| Compound | Symmetry | Case | Functional | Remark | Result |
|---|---|---|---|---|---|
| β-Ga2O3 | C2/m | Li on Ga's site next to Zn on Ga's site, in its lowest form at each charge | hybrid DFT (HSE06) | the pair may not be bound; the supercell may bias an open shell's anisotropy; not checked against measurements | lowest eigenvalue of the elastic dipole tensor in charge state -2, with the Fermi level at the VBM (positive for lattice expansion) 6.1 eV; intermediate principal component of the defect elastic dipole in charge state -2, Fermi energy at the valence-band maximum, positive for a defect that expands the host 7.8 eV; P_max(q = -2, EF = E_VBM), largest eigenvalue of the elastic dipole tensor (positive = expansion) 8.4 eV |
| F2 on W(110) with one threefold-hollow O per two surface W atoms in a (2×1) arrangement | - | coverage 0.88 per nm², reacted: split into 2 × F (on W), 1 F-F bond opened | rev-vdW-DF2 | - | shortest interfacial F-W bond, adsorbate F to substrate W 2.12 Å |
| aqueous reaction C2H8O2Si2 (SMILES C[Si]1(C)O[SiH2]O1) + H3PO4 → Si(CH3)2(OSiH2OH)(OP(O)(OH)2) | - | undissociated molecules at 1 mol/L in pure water, no explicit solvent | LC-ωPBE-D3(BJ)/SMD//B3LYP-D4 | checked against only a few measurements | reaction Gibbs energy ΔrG at 25 °C -89.0 kJ mol⁻¹ |
| diamond cubic Si | Fd-3m | Se on Si's site next to Zn on Si's site, charge +1, spin 1/2, about Cs symmetry, nucleus: Si with 4 Si at 2.36 to 2.37 Å, 3.82 Å from the atom with the most spin, mean of 2 alike | hybrid DFT (HSE06) | probably depends on the cell's size | net unpaired spin inside the atomic Voronoi polyhedron 0.030 electrons; integrated s spin density inside the atomic PAW sphere 0.001 electrons; local p-channel spin population (PAW-sphere projection) 0.013 electrons; d contribution to the site's PAW-sphere spin magnetisation 0.001 electrons |